DFT results

According to PBE+D3(BJ), Al$_2$AsPS$_4$Se$_4$ (P2) (superlattice period 1 + 1) has a m$_h$* (harmonic average over directions) of 0.895 m0.